Computed values

[r²SCAN on HSE06 geometries] 4H-SiC, chlorine substitutional on carbon neighboring a titanium substitutional on silicon, 4H polytype, charge -1, spin 1, on the quasi-cubic site of C and the quasi-cubic site of Si, about Cs symmetry, nucleus: Cl with 2 Si at 2.22 Å and 1 Ti at 2.37 Å, part of the defect, 2.37 Å from the atom with the most spin (remark: the isotropic part lacks core polarization; in a test radical the isotropic part was over 25% off the all-electron value): isotropic part of the ³⁵Cl hyperfine interaction = -0.69 MHz, b(³⁵Cl) (with A∥ = a + 2b) = 0.49 MHz